Relaxed structures from a DFT study of the reaction O-GaEt2* + H2O → O-GaEt(OH)* + C2H6 (co-reactant's ligand exchange; following O-H* + GaEt3 → O-GaEt2* + C2H6; the grafted Ga is bonded to one O and one OH of the surface) on hydroxylated α-Al2O3(0001), with 15.3 bridging OH per nm²

They can include metastable forms, forms that only their symmetry keeps from distorting, and reference structures, such as a clean host or a free molecule. Many lattices were held, and may come from another functional. Learned potentials proposed many of the starting structures, and made any amorphous part.

A slab (49 Al, 4 C, 1 Ga, 32 H and 85 O atoms), relaxed in r2SCAN+rVV10 with the first 35 atoms held:
171
Lattice="12.5758 0 0 -6.2879 10.891 0 0 0 25" pbc="T T F"
Al 0.001 0 6
Al 8.085 1.556 6
Al 3.594 3.112 6
Al -0.897 4.668 6
Al 7.187 6.224 6
Al 2.696 7.78 6
Al -1.796 9.335 6
O 11.002 0.59 6.137
O 1.299 1.069 6.137
O 3.871 1.453 6.137
O 6.511 2.146 6.137
O 9.383 2.625 6.137
O -0.621 3.009 6.137
O 2.019 3.702 6.137
O 4.892 4.181 6.137
O 7.464 4.565 6.137
O -2.472 5.258 6.137
O 0.401 5.737 6.137
O 2.972 6.121 6.137
O 5.612 6.814 6.137
O -4.091 7.293 6.137
O -1.519 7.677 6.137
O 1.121 8.369 6.137
O 3.994 8.848 6.137
O 6.565 9.233 6.137
O -3.37 9.925 6.137
O -0.498 10.404 6.137
O 2.074 10.788 6.137
Al 5.39 1.038 7.002
Al 0.899 2.594 7.002
Al 8.984 4.149 7.002
Al 4.492 5.705 7.002
Al 0.001 7.261 7.002
Al -4.49 8.817 7.002
Al 3.594 10.373 7.002
Al 2.695 0.519 7.278
Al 10.78 2.076 7.28
Al 6.289 3.631 7.278
Al 1.796 5.189 7.28
Al -2.693 6.742 7.279
Al 5.39 8.297 7.279
Al 0.898 9.853 7.278
O 4.274 0.069 8.28
O 6.787 0.559 8.278
O 9.598 0.93 8.279
O -0.216 1.623 8.28
O 2.295 2.115 8.278
O 5.104 2.486 8.277
O 7.871 3.176 8.279
O 10.385 3.667 8.278
O 0.614 4.043 8.278
O 3.376 4.736 8.276
O 5.891 5.226 8.271
O 8.702 5.597 8.275
O -1.112 6.292 8.28
O 1.397 6.786 8.278
O 4.21 7.156 8.277
O 6.972 7.844 8.278
O -3.094 8.339 8.274
O -0.282 8.715 8.275
O 2.481 9.403 8.279
O 4.991 9.893 8.277
O -4.775 10.267 8.278
Al -0.001 0 9.146
Al 8.087 1.554 9.148
Al 3.59 3.118 9.142
Al 7.189 6.217 9.147
Al -1.795 9.333 9.146
Al -0.895 4.67 9.156
Al 2.698 7.78 9.155
Al 5.384 1.043 9.604
Al 0.9 2.6 9.608
Al 8.988 4.146 9.606
Al 4.488 5.707 9.605
Al 0.003 7.261 9.613
Al -4.496 8.811 9.605
Al 3.59 10.366 9.606
O 4.717 4.068 10.44
O 2.969 6.353 10.448
O 8.361 0.118 10.467
O 11.183 0.471 10.465
O 1.102 0.961 10.466
O 3.857 1.68 10.465
O 6.696 2.032 10.463
O 9.203 2.515 10.465
O -0.61 3.221 10.478
O 2.193 3.598 10.475
O 7.468 4.784 10.456
O -2.279 5.131 10.457
O 0.219 5.626 10.464
O 5.804 6.692 10.458
O 8.305 7.182 10.458
O -1.519 7.911 10.453
O 1.304 8.276 10.464
O 3.802 8.741 10.47
O 6.557 9.447 10.457
O -3.192 9.814 10.459
O -0.693 10.309 10.461
Al 2.681 0.517 11.37
Al 10.788 2.067 11.39
Al 6.294 3.627 11.382
Al 1.803 5.244 11.439
Al -2.682 6.734 11.371
Al 5.388 8.275 11.388
Al 0.888 9.86 11.372
Al 8.07 1.58 11.714
Al 3.584 3.143 11.687
Al -0.89 4.672 11.726
Al 7.178 6.236 11.714
Al 2.667 7.766 11.729
Al -1.831 9.365 11.712
Al 6.248 10.866 11.711
O 4.232 7.313 12.544
O -4.769 10.443 12.549
O 4.043 0.01 12.614
O 6.938 0.449 12.595
H 4.791 0.635 12.638
O 9.606 1.097 12.571
O -0.436 1.483 12.644
O 2.387 2.058 12.609
O 5.102 2.651 12.565
O 7.665 3.095 12.622
O -2.011 3.542 12.616
H 8.41 3.722 12.647
O 3.205 4.653 12.564
O 6.053 5.102 12.597
H 3.931 5.297 12.613
O 8.72 5.761 12.559
O -1.313 6.217 12.564
O 1.578 6.688 12.629
H -0.558 6.831 12.59
O 6.773 7.756 12.617
O -2.936 8.223 12.607
H 7.534 8.362 12.638
O -0.281 8.912 12.569
O 2.302 9.338 12.639
O 5.125 9.752 12.601
H 3.066 9.95 12.608
H 0.408 1.953 12.661
O 0.638 4.353 12.692
H 1.068 3.512 12.89
H 7.308 0.203 13.446
H 2.766 1.77 13.446
H 6.44 4.826 13.433
H -2.532 7.924 13.429
H 5.48 9.463 13.446
H 9.768 1.382 13.472
H 5.232 2.963 13.463
H -1.613 3.291 13.455
H 8.891 6.02 13.466
H 4.387 7.444 13.481
H -0.19 9.213 13.475
H -4.574 10.599 13.473
H 2.286 8.727 14.106
Ga 1.403 6.24 14.428
H 4.556 5.509 14.629
H -0.722 7.642 14.869
O 2.386 8.159 14.936
H 2.532 4.052 15.001
H -1.059 5.944 15.079
C -0.322 6.72 15.312
C 2.598 5.042 15.464
C 4.061 5.46 15.602
H 1.928 8.598 15.66
H 4.157 6.448 16.064
H 4.636 4.761 16.225
H 2.152 4.951 16.463
C -0.181 6.883 16.826
H 0.565 7.64 17.105
H 0.142 5.952 17.3
H -1.119 7.181 17.308

A slab (49 Al, 4 C, 1 Ga, 32 H and 85 O atoms), relaxed in r2SCAN+rVV10 with the first 35 atoms held:
171
Lattice="12.5758 0 0 -6.2879 10.891 0 0 0 25" pbc="T T F"
Al 0.001 0 6
Al 8.085 1.556 6
Al 3.594 3.112 6
Al -0.897 4.668 6
Al 7.187 6.224 6
Al 2.696 7.78 6
Al -1.796 9.335 6
O 11.002 0.59 6.137
O 1.299 1.069 6.137
O 3.871 1.453 6.137
O 6.511 2.146 6.137
O 9.383 2.625 6.137
O -0.621 3.009 6.137
O 2.019 3.702 6.137
O 4.892 4.181 6.137
O 7.464 4.565 6.137
O -2.472 5.258 6.137
O 0.401 5.737 6.137
O 2.972 6.121 6.137
O 5.612 6.814 6.137
O -4.091 7.293 6.137
O -1.519 7.677 6.137
O 1.121 8.369 6.137
O 3.994 8.848 6.137
O 6.565 9.233 6.137
O -3.37 9.925 6.137
O -0.498 10.404 6.137
O 2.074 10.788 6.137
Al 5.39 1.038 7.002
Al 0.899 2.594 7.002
Al 8.984 4.149 7.002
Al 4.492 5.705 7.002
Al 0.001 7.261 7.002
Al -4.49 8.817 7.002
Al 3.594 10.373 7.002
Al 2.694 0.517 7.28
Al 10.779 2.073 7.28
Al 6.291 3.631 7.278
Al 1.797 5.191 7.277
Al -2.694 6.743 7.277
Al 5.389 8.298 7.28
Al 0.9 9.854 7.279
O 4.272 0.072 8.283
O 6.785 0.56 8.277
O 9.6 0.931 8.277
O -0.213 1.621 8.28
O 2.295 2.117 8.286
O 5.106 2.489 8.283
O 7.871 3.175 8.28
O 10.383 3.668 8.277
O 0.618 4.042 8.282
O 3.379 4.729 8.276
O 5.891 5.22 8.276
O 8.703 5.596 8.276
O -1.118 6.292 8.271
O 1.397 6.785 8.271
O 4.21 7.152 8.273
O 6.974 7.844 8.276
O -3.094 8.341 8.274
O -0.287 8.715 8.275
O 2.478 9.403 8.276
O 4.992 9.893 8.274
O -4.775 10.269 8.28
Al 3.596 3.115 9.143
Al -0.902 4.671 9.146
Al 7.192 6.219 9.147
Al 8.09 1.55 9.153
Al 2.698 7.783 9.161
Al -1.8 9.335 9.152
Al 6.285 10.886 9.152
Al 5.391 1.037 9.609
Al 0.896 2.591 9.604
Al 8.986 4.144 9.611
Al 4.499 5.712 9.598
Al -0.008 7.279 9.599
Al -4.496 8.809 9.608
Al 3.589 10.362 9.612
O 0.195 5.638 10.432
O 2.97 6.332 10.428
O 5.815 6.693 10.445
O 8.358 0.123 10.458
O 11.188 0.47 10.466
O 1.106 0.965 10.476
O 3.858 1.684 10.471
O 6.695 2.034 10.466
O 9.202 2.516 10.469
O -0.614 3.218 10.468
O 2.21 3.609 10.485
O 4.702 4.081 10.479
O 7.468 4.782 10.459
O -2.279 5.132 10.466
O 8.312 7.18 10.459
O -1.527 7.904 10.453
O 1.305 8.251 10.46
O 3.8 8.732 10.452
O 6.558 9.446 10.458
O -3.189 9.81 10.462
O -0.69 10.302 10.464
Al 1.769 5.258 11.31
Al 2.685 0.508 11.368
Al 10.787 2.063 11.393
Al 6.305 3.625 11.387
Al -2.675 6.733 11.385
Al 5.377 8.269 11.397
Al 0.905 9.846 11.385
Al 8.066 1.569 11.725
Al 3.592 3.131 11.703
Al -0.892 4.67 11.72
Al 7.178 6.241 11.708
Al -1.817 9.36 11.723
Al 6.244 10.854 11.722
Al 2.664 7.776 11.762
O 4.238 7.314 12.501
O -0.276 8.885 12.546
O -4.762 10.449 12.547
O 4.043 0.009 12.615
O 6.934 0.444 12.605
H 4.81 0.61 12.642
O 9.609 1.102 12.562
O 2.389 2.067 12.618
O 5.111 2.644 12.564
O 7.661 3.095 12.625
H 1.064 3.404 12.62
O -1.996 3.539 12.617
O 0.695 4.295 12.563
O 6.034 5.112 12.587
H 4.06 5.235 12.636
O 8.718 5.757 12.561
O -1.289 6.199 12.608
O 1.601 6.613 12.624
H -0.519 6.799 12.631
O 6.78 7.754 12.613
O -2.928 8.216 12.615
H 7.539 8.361 12.629
O 2.264 9.323 12.616
O 5.116 9.746 12.591
H 3.039 9.911 12.647
O -0.449 1.462 12.666
H 8.407 3.719 12.655
O 3.261 4.66 12.707
H 0.402 1.905 12.759
H 7.309 0.138 13.436
H -2.512 7.928 13.433
H 9.784 1.324 13.477
H 2.754 1.762 13.455
H 5.309 2.868 13.474
H -1.62 3.286 13.464
H 6.375 4.875 13.453
H 8.862 6.028 13.468
H 4.306 7.259 13.475
H -0.07 9.046 13.468
H 5.39 9.427 13.455
H -4.552 10.533 13.476
Ga 2.147 5.658 14.11
O 3.512 6.68 14.884
H 0.9 3.669 15.026
H 1.376 8.639 14.983
H -0.088 7.695 15.271
C 1.267 4.583 15.502
H -0.087 9.43 15.625
C 0.523 8.518 15.659
H 0.376 5.124 15.842
H 3.757 6.386 15.764
H 3.077 3.713 16.361
C 2.174 4.244 16.684
H 1.583 7.316 17.113
C 0.989 8.233 17.08
H 2.506 5.142 17.217
H 1.673 3.608 17.421
H 1.616 9.043 17.462
H 0.145 8.112 17.765

A slab (49 Al, 4 C, 1 Ga, 32 H and 85 O atoms), relaxed in r2SCAN+rVV10 with the first 35 atoms held:
171
Lattice="12.5758 0 0 -6.2879 10.891 0 0 0 25" pbc="T T F"
Al 0.001 0 6
Al 8.085 1.556 6
Al 3.594 3.112 6
Al -0.897 4.668 6
Al 7.187 6.224 6
Al 2.696 7.78 6
Al -1.796 9.335 6
O 11.002 0.59 6.137
O 1.299 1.069 6.137
O 3.871 1.453 6.137
O 6.511 2.146 6.137
O 9.383 2.625 6.137
O -0.621 3.009 6.137
O 2.019 3.702 6.137
O 4.892 4.181 6.137
O 7.464 4.565 6.137
O -2.472 5.258 6.137
O 0.401 5.737 6.137
O 2.972 6.121 6.137
O 5.612 6.814 6.137
O -4.091 7.293 6.137
O -1.519 7.677 6.137
O 1.121 8.369 6.137
O 3.994 8.848 6.137
O 6.565 9.233 6.137
O -3.37 9.925 6.137
O -0.498 10.404 6.137
O 2.074 10.789 6.137
Al 5.391 1.038 7.002
Al 0.899 2.594 7.002
Al 8.984 4.149 7.002
Al 4.492 5.705 7.002
Al 0.001 7.261 7.002
Al -4.491 8.817 7.002
Al 3.594 10.373 7.002
Al 2.696 0.518 7.277
Al 10.779 2.074 7.28
Al 6.29 3.63 7.276
Al 1.797 5.19 7.279
Al -2.693 6.743 7.279
Al 5.39 8.298 7.278
Al 0.899 9.854 7.28
O 4.272 0.07 8.279
O 6.786 0.559 8.276
O 9.597 0.931 8.28
O -0.217 1.625 8.284
O 2.294 2.116 8.28
O 5.104 2.485 8.274
O 7.873 3.176 8.279
O 10.387 3.665 8.281
O 0.613 4.042 8.28
O 3.375 4.734 8.275
O 5.892 5.225 8.271
O 8.705 5.596 8.275
O -1.111 6.29 8.28
O 1.398 6.784 8.279
O 4.212 7.156 8.273
O 6.973 7.844 8.277
O -3.094 8.34 8.273
O -0.283 8.713 8.274
O 2.48 9.404 8.279
O 4.99 9.894 8.275
O -4.777 10.269 8.277
Al 3.595 3.116 9.136
Al 7.194 6.218 9.146
Al -1.795 9.334 9.149
Al 6.284 10.889 9.147
Al 8.084 1.552 9.155
Al -0.897 4.67 9.15
Al 2.7 7.786 9.16
Al 5.386 1.039 9.606
Al 0.896 2.595 9.605
Al 8.986 4.141 9.608
Al 4.499 5.708 9.596
Al 0.002 7.268 9.611
Al -4.496 8.813 9.603
Al 3.584 10.368 9.612
O 4.715 4.068 10.436
O 2.983 6.359 10.433
O -1.524 7.906 10.45
O 8.353 0.118 10.467
O 11.182 0.473 10.467
O 1.101 0.963 10.467
O 3.852 1.684 10.463
O 6.694 2.037 10.457
O 9.202 2.514 10.47
O -0.6 3.226 10.5
O 2.182 3.603 10.478
O 7.469 4.784 10.456
O -2.279 5.132 10.457
O 0.222 5.618 10.465
O 5.808 6.692 10.454
O 8.303 7.182 10.456
O 1.305 8.267 10.465
O 3.803 8.742 10.468
O 6.557 9.448 10.455
O -3.194 9.814 10.458
O -0.698 10.302 10.455
Al 2.679 0.514 11.365
Al 10.782 2.065 11.402
Al 6.296 3.624 11.38
Al 1.83 5.259 11.366
Al -2.688 6.74 11.369
Al 5.386 8.276 11.382
Al 0.883 9.852 11.393
Al 8.061 1.567 11.729
Al 3.587 3.14 11.683
Al -0.903 4.68 11.717
Al 7.175 6.234 11.713
Al -1.826 9.37 11.72
Al 6.243 10.866 11.712
Al 2.66 7.773 11.756
O 3.196 4.658 12.54
O 4.236 7.301 12.536
O -4.771 10.451 12.547
O 4.032 0.022 12.606
O 6.914 0.45 12.573
H 4.793 0.631 12.631
O 9.608 1.098 12.567
O 2.371 2.079 12.612
O 5.098 2.655 12.563
O 7.659 3.092 12.621
O -2.012 3.55 12.615
H 8.41 3.712 12.649
O 6.05 5.101 12.599
H 3.916 5.308 12.609
O 8.719 5.763 12.558
O -1.304 6.226 12.559
O 1.582 6.652 12.613
H -0.578 6.878 12.567
O 6.772 7.755 12.614
O -2.946 8.227 12.6
H 7.536 8.359 12.632
O -0.293 8.906 12.568
O 2.296 9.325 12.63
O 5.127 9.747 12.602
H 3.049 9.947 12.623
O -0.438 1.482 12.652
H 0.415 1.934 12.674
O 0.629 4.357 12.777
H 1.086 3.506 12.895
H 2.75 1.782 13.447
H 6.444 4.817 13.429
H -2.555 7.951 13.435
H 5.49 9.464 13.445
H 7.061 0.243 13.501
H 9.753 1.309 13.491
H 5.241 2.945 13.466
H -1.648 3.289 13.466
H 8.877 6.029 13.466
H 4.407 7.445 13.467
H -0.123 9.168 13.486
H -4.565 10.587 13.471
Ga 1.239 5.766 14.216
H 1.669 9.347 14.21
H 4.455 5.707 14.688
H -1.833 5.131 14.808
H -0.743 7.372 14.819
O 1.063 9.643 14.937
H 2.802 3.883 15.015
C -0.251 6.525 15.308
C 2.568 4.881 15.401
H 0.925 8.887 15.516
C 3.863 5.67 15.608
C -1.286 5.465 15.694
H 3.668 6.705 15.918
H -0.814 4.583 16.144
H 0.219 6.909 16.227
H 2.069 4.742 16.37
H 4.503 5.231 16.384
H -2.021 5.834 16.421

A slab (49 Al, 4 C, 1 Ga, 32 H and 85 O atoms), relaxed in r2SCAN+rVV10 with the first 35 atoms held:
171
Lattice="12.5758 0 0 -6.2879 10.891 0 0 0 25" pbc="T T F"
Al 0.001 0 6
Al 8.085 1.556 6
Al 3.594 3.112 6
Al -0.897 4.668 6
Al 7.187 6.224 6
Al 2.696 7.78 6
Al -1.796 9.335 6
O 11.002 0.59 6.137
O 1.299 1.069 6.137
O 3.871 1.453 6.137
O 6.511 2.146 6.137
O 9.383 2.625 6.137
O -0.621 3.009 6.137
O 2.019 3.702 6.137
O 4.892 4.181 6.137
O 7.464 4.565 6.137
O -2.472 5.258 6.137
O 0.401 5.737 6.137
O 2.972 6.121 6.137
O 5.612 6.814 6.137
O -4.091 7.293 6.137
O -1.519 7.677 6.137
O 1.121 8.369 6.137
O 3.994 8.848 6.137
O 6.565 9.233 6.137
O -3.37 9.925 6.137
O -0.498 10.404 6.137
O 2.074 10.789 6.137
Al 5.391 1.038 7.002
Al 0.899 2.594 7.002
Al 8.984 4.149 7.002
Al 4.492 5.705 7.002
Al 0.001 7.261 7.002
Al -4.491 8.817 7.002
Al 3.594 10.373 7.002
Al 2.695 0.519 7.278
Al 10.781 2.074 7.279
Al 6.289 3.631 7.277
Al 1.797 5.188 7.28
Al -2.694 6.742 7.278
Al 5.39 8.299 7.28
Al 0.9 9.854 7.277
O 4.276 0.068 8.277
O 6.788 0.559 8.275
O 9.6 0.931 8.277
O -0.214 1.624 8.278
O 2.297 2.119 8.28
O 5.107 2.489 8.278
O 7.869 3.177 8.278
O 10.381 3.67 8.273
O 0.619 4.044 8.28
O 3.378 4.734 8.28
O 5.888 5.224 8.276
O 8.699 5.599 8.275
O -1.113 6.289 8.278
O 1.399 6.782 8.277
O 4.206 7.153 8.281
O 6.97 7.846 8.278
O -3.094 8.338 8.275
O -0.283 8.711 8.273
O 2.479 9.402 8.276
O 4.992 9.894 8.275
O -4.773 10.269 8.277
Al 0.002 0.002 9.148
Al 8.089 1.552 9.148
Al 3.594 3.114 9.145
Al -0.897 4.665 9.147
Al 7.187 6.221 9.148
Al -1.794 9.333 9.144
Al 2.694 7.781 9.156
Al 5.392 1.036 9.602
Al 0.902 2.603 9.615
Al 8.981 4.147 9.604
Al 4.486 5.707 9.608
Al -0.001 7.259 9.607
Al -4.495 8.817 9.605
Al 3.593 10.368 9.607
O 8.362 0.119 10.459
O 11.188 0.476 10.462
O 1.114 0.968 10.464
O 3.868 1.674 10.454
O 6.699 2.03 10.461
O 9.197 2.516 10.461
O -0.627 3.231 10.454
O 2.209 3.6 10.489
O 4.708 4.075 10.468
O 7.464 4.787 10.458
O -2.29 5.142 10.456
O 0.211 5.629 10.464
O 2.964 6.331 10.472
O 5.801 6.697 10.458
O 8.299 7.185 10.457
O -1.521 7.903 10.454
O 1.303 8.257 10.456
O 3.803 8.737 10.458
O 6.565 9.459 10.457
O -3.186 9.814 10.459
O -0.684 10.3 10.458
Al 2.693 0.513 11.38
Al 10.781 2.07 11.381
Al 6.302 3.627 11.376
Al 1.775 5.219 11.432
Al -2.693 6.739 11.376
Al 5.391 8.297 11.379
Al 0.902 9.846 11.375
Al 12.553 0.018 11.718
Al 8.066 1.57 11.716
Al 3.589 3.106 11.696
Al -0.923 4.68 11.708
Al 7.167 6.246 11.716
Al 2.666 7.767 11.731
Al -1.82 9.352 11.706
O 5.131 2.638 12.548
O 4.243 7.315 12.529
O 6.95 0.435 12.612
H 4.829 0.596 12.63
O 9.607 1.094 12.561
O -0.425 1.541 12.62
O 2.466 2.005 12.619
H 0.326 2.161 12.642
O 7.666 3.094 12.621
O -2.047 3.552 12.603
H 8.425 3.705 12.643
O 0.615 4.209 12.564
O 3.241 4.637 12.648
O 6.046 5.105 12.608
H 3.977 5.284 12.622
O 8.708 5.766 12.56
O -1.322 6.21 12.594
H -0.564 6.822 12.612
O 6.771 7.768 12.617
O -2.944 8.222 12.596
H 7.53 8.377 12.639
O -0.28 8.892 12.569
O 2.27 9.308 12.617
O 5.141 9.777 12.602
H 3.03 9.918 12.631
O -4.766 10.442 12.561
O -2.217 10.875 12.617
O 1.603 6.658 12.664
H 7.374 0.14 13.423
H 2.881 1.681 13.424
H -1.656 3.264 13.433
H 6.465 4.814 13.423
H -2.558 7.941 13.431
H 5.524 9.479 13.432
H 9.781 1.343 13.47
H 5.334 2.857 13.457
H 0.72 4.387 13.503
H 8.884 6.022 13.466
H 4.374 7.53 13.454
H -0.179 9.243 13.456
H -4.607 10.692 13.472
H 2.676 4.688 13.959
Ga 1.611 6.896 14.508
O 2.093 4.869 14.822
H -0.83 7.673 14.813
H 3.532 9.607 14.783
H -1.079 5.195 14.919
H 4.129 7.171 15.238
C -0.143 7.087 15.43
H 2.63 4.722 15.607
C 3.165 7.598 15.552
C 3.277 9.114 15.724
C -0.813 5.765 15.814
H 2.324 9.543 16.055
H 0.044 7.683 16.334
H -0.16 5.137 16.428
H -1.737 5.923 16.384
H 2.982 7.148 16.541
H 4.031 9.395 16.469

A slab (49 Al, 4 C, 1 Ga, 32 H and 85 O atoms), relaxed in r2SCAN+rVV10 with the first 35 atoms held:
171
Lattice="12.5758 0 0 -6.2879 10.891 0 0 0 25" pbc="T T F"
Al 0.001 0 6
Al 8.085 1.556 6
Al 3.594 3.112 6
Al -0.897 4.668 6
Al 7.187 6.224 6
Al 2.696 7.78 6
Al -1.796 9.335 6
O 11.002 0.59 6.137
O 1.299 1.069 6.137
O 3.871 1.453 6.137
O 6.511 2.146 6.137
O 9.383 2.625 6.137
O -0.621 3.009 6.137
O 2.019 3.702 6.137
O 4.892 4.181 6.137
O 7.464 4.565 6.137
O -2.472 5.258 6.137
O 0.401 5.737 6.137
O 2.972 6.121 6.137
O 5.612 6.814 6.137
O -4.091 7.293 6.137
O -1.519 7.677 6.137
O 1.121 8.369 6.137
O 3.994 8.848 6.137
O 6.565 9.233 6.137
O -3.37 9.925 6.137
O -0.498 10.404 6.137
O 2.074 10.789 6.137
Al 5.391 1.038 7.002
Al 0.899 2.594 7.002
Al 8.984 4.149 7.002
Al 4.492 5.705 7.002
Al 0.001 7.261 7.002
Al -4.491 8.817 7.002
Al 3.594 10.373 7.002
Al 2.695 0.519 7.279
Al 10.781 2.074 7.279
Al 6.289 3.631 7.277
Al 1.797 5.188 7.28
Al -2.694 6.742 7.278
Al 5.389 8.299 7.28
Al 0.9 9.853 7.278
O 4.276 0.067 8.277
O 6.788 0.559 8.275
O 9.6 0.931 8.276
O -0.214 1.624 8.278
O 2.297 2.118 8.28
O 5.107 2.488 8.277
O 7.869 3.177 8.278
O 10.381 3.67 8.273
O 0.619 4.044 8.279
O 3.377 4.734 8.28
O 5.888 5.224 8.275
O 8.699 5.599 8.275
O -1.113 6.289 8.277
O 1.399 6.782 8.278
O 4.206 7.153 8.281
O 6.971 7.846 8.278
O -3.094 8.339 8.275
O -0.283 8.712 8.273
O 2.479 9.402 8.277
O 4.992 9.894 8.276
O -4.774 10.269 8.277
Al 0.001 0.002 9.149
Al 8.089 1.553 9.148
Al 3.594 3.114 9.143
Al -0.897 4.665 9.146
Al 7.186 6.221 9.148
Al -1.794 9.333 9.145
Al 2.694 7.781 9.159
Al 5.392 1.036 9.602
Al 0.902 2.603 9.615
Al 8.981 4.148 9.603
Al 4.485 5.707 9.607
Al 0 7.259 9.607
Al -4.494 8.817 9.605
Al 3.592 10.368 9.607
O 8.361 0.121 10.458
O 11.187 0.476 10.463
O 1.113 0.968 10.465
O 3.868 1.674 10.454
O 6.699 2.031 10.46
O 9.197 2.517 10.46
O -0.626 3.231 10.454
O 2.208 3.6 10.488
O 4.709 4.074 10.465
O 7.465 4.788 10.459
O -2.29 5.141 10.455
O 0.211 5.628 10.462
O 2.964 6.333 10.472
O 5.803 6.697 10.456
O 8.299 7.186 10.458
O -1.52 7.904 10.454
O 1.302 8.258 10.46
O 3.802 8.738 10.459
O 6.564 9.459 10.458
O -3.187 9.814 10.46
O -0.684 10.3 10.459
Al 2.692 0.513 11.382
Al 10.781 2.07 11.381
Al 6.301 3.628 11.376
Al 1.775 5.22 11.43
Al -2.693 6.739 11.374
Al 5.39 8.296 11.376
Al 0.903 9.847 11.377
Al 12.551 0.017 11.719
Al 8.066 1.572 11.716
Al 3.59 3.105 11.693
Al -0.921 4.68 11.706
Al 7.168 6.246 11.716
Al 2.663 7.768 11.739
Al -1.82 9.352 11.707
O 5.13 2.64 12.548
O 4.245 7.307 12.525
O 6.947 0.438 12.61
H 4.828 0.598 12.63
O 9.606 1.099 12.563
O -0.425 1.541 12.621
O 2.466 2.007 12.619
H 0.327 2.16 12.644
O 7.666 3.096 12.621
O -2.045 3.554 12.602
H 8.425 3.707 12.643
O 0.618 4.21 12.567
O 3.246 4.64 12.635
O 6.048 5.106 12.61
H 3.982 5.289 12.603
O 8.709 5.766 12.561
O -1.321 6.212 12.587
H -0.562 6.823 12.609
O 6.768 7.767 12.618
O -2.942 8.221 12.598
H 7.525 8.378 12.642
O -0.281 8.893 12.576
O 2.271 9.317 12.613
O 5.138 9.775 12.601
H 3.034 9.922 12.636
O -4.767 10.442 12.563
O -2.217 10.876 12.618
O 1.6 6.654 12.666
H 7.371 0.146 13.423
H 2.876 1.687 13.427
H -1.653 3.265 13.432
H 6.468 4.81 13.423
H 4.404 7.519 13.445
H -2.548 7.938 13.428
H 5.517 9.481 13.435
H 9.779 1.358 13.469
H 5.326 2.865 13.458
H 0.717 4.392 13.505
H 8.882 6.027 13.466
H -0.187 9.253 13.46
H -4.607 10.69 13.474
H 2.709 4.695 13.941
Ga 1.59 6.865 14.518
O 2.164 4.874 14.832
H -1.18 5.138 14.78
H 3.463 8.622 14.767
H -0.844 7.591 14.913
H 4.724 6.347 15.068
C 3.112 7.811 15.414
C -0.162 6.93 15.461
H 2.762 4.766 15.579
C -0.854 5.59 15.721
C 4.28 6.935 15.882
H -0.191 4.88 16.225
H 5.093 7.52 16.328
H 2.677 8.317 16.286
H -1.745 5.702 16.351
H 0.041 7.432 16.416
H 3.962 6.221 16.654
